When the (001) facet of europium dihydride (space group Pnma, No. 62) (film 3.5 angstroms in thickness) is calculated with r²SCAN (remark: doubtful: it includes the strain energy of another functional's geometry), the γ_surf is 0.79 J m⁻².
We ran vdW-DF3-opt2 on the (112̄0) facet of Na1 S1 Se1 Y1 (space group R3m, No. 160) (film 8.0 angstroms in thickness) (remark: doubtful: it includes the strain energy of another functional's geometry) and found that its γ_surf is 0.88 J m⁻².
When the (11-20) surface of CdInSbS (space group R3m) (6.6 Å film) is calculated with LDA (remark: doubtful: it includes the strain energy of another functional's geometry), the γ_surf is 0.43 J m⁻².
When the (112̄0) facet of Ba1 H4 Ti1 (space group R3̄m, No. 166) (film 8.6 angstroms in thickness) is calculated with PET-OMat-S (machine-learned potential), the γ_surf is -0.14 J m⁻².
When the (100) facet of Ag4 Al3 (space group Immm, No. 71) (film 7.6 angstroms in thickness) is calculated with HSE (remark: doubtful: it includes the strain energy of another functional's geometry), the γ_surf is 0.96 J m⁻².
We ran PET-OMat-S (machine-learned potential) on the (112̄0) facet of Au1 Bi1 Sn1 (space group P3m1, No. 156) (film 10.5 angstroms in thickness) and found that its γ_surf is 0.39 J m⁻².
We ran r2SCAN-L on the (110) surface of Ta4Al5 (space group I4/mmm) (12.5 Å film) (remark: doubtful: it includes the strain energy of another functional's geometry) and found that its γ_surf is 2.40 J m⁻².
When the (100) facet of Co1 Ir2 (space group C2/m, No. 12) (film 4.7 angstroms in thickness) is calculated with SOGGA (remark: doubtful: it includes the strain energy of another functional's geometry), the γ_surf is 3.52 J m⁻².
When the (010) facet of Mg1 O4 Os1 (space group Cmmm, No. 65) (film 9.7 angstroms in thickness) is calculated with MS-B86bl, the γ_surf is 0.60 J m⁻².
When the (001) surface of MgZrN2 (space group Pnma) (11.1 Å film) is calculated with r²SCAN, the γ_surf is 1.57 J m⁻².
When the (010) facet of Ru1 Si1 Y1 (space group Pnma, No. 62) (film 6.4 angstroms in thickness) is calculated with r²SCAN, the γ_surf is 1.73 J m⁻².
When the (100) facet of Co2 Ge2 Y1 (space group P4/nmm, No. 129) (film 6.0 angstroms in thickness) is calculated with HSE (remark: doubtful: it includes the strain energy of another functional's geometry), the γ_surf is 1.69 J m⁻².
When the (101̄0) facet of Al3 Pd1 Ta2 (space group P6₃/mmc, No. 194) (film 13.4 angstroms in thickness) is calculated with r2SCAN+SOC (remark: doubtful: it includes the strain energy of another functional's geometry), the γ_surf is 2.27 J m⁻².
When the (100) facet of Ba2 In1 Mg6 (space group C2/m, No. 12) (film 21.2 angstroms in thickness) is calculated with PET-OMat-S (machine-learned potential), the γ_surf is 0.41 J m⁻².
When the (110) surface of BaZn (space group Pm-3m) (22.6 Å film) is calculated with vdW-DF3-opt1 (remark: doubtful: it includes the strain energy of another functional's geometry), the γ_surf is 0.59 J m⁻².
When the (001) facet of Al1 Y2 (space group Pnma, No. 62) (film 4.7 angstroms in thickness) is calculated with r²SCAN (remark: doubtful: it includes the strain energy of another functional's geometry), the γ_surf is 1.27 J m⁻².
We ran r²SCAN on the (100) facet of As1 Ir1 Te1 (space group Pmn2₁, No. 31) (film 13.8 angstroms in thickness) and found that its γ_surf is 1.40 J m⁻².
We ran HSE on the (110) facet of ordered Hg₀.₅Zn₀.₅Te (space group I4̄2d, No. 122) (film 6.7 angstroms in thickness) and found that its γ_surf is 0.21 J m⁻².
We ran AM05 on the (112̄0) facet of Cl1 Cs1 O3 (space group R3m, No. 160) (film 6.3 angstroms in thickness) and found that its γ_surf is 0.13 J m⁻².
When the (110) surface of Nb2WMo (space group F-43m) (4.5 Å film) is calculated with r²SCAN, the γ_surf is 2.68 J m⁻².
When the (101̄0) facet of caesium hydride (space group P6₃/mmc, No. 194) (film 7.4 angstroms in thickness) is calculated with r²SCAN, the γ_surf is 0.18 J m⁻².
When the (100) surface of Hf4TiN5 (space group I4/m) (7.0 Å film) is calculated with HSE (remark: doubtful: it includes the strain energy of another functional's geometry), the γ_surf is 2.09 J m⁻².
We ran GGA-PBEsol on the (100) facet of Co2 Mg3 Y2 (space group Cmmm, No. 65) (film 7.4 angstroms in thickness) and found that its γ_surf is 1.25 J m⁻².
We ran r2SCAN+rVV10 on the (010) facet of As4 B2 Ga1 In1 (space group P1, No. 1) (film 9.2 angstroms in thickness) (remark: doubtful: it includes the strain energy of another functional's geometry) and found that its γ_surf is 0.71 J m⁻².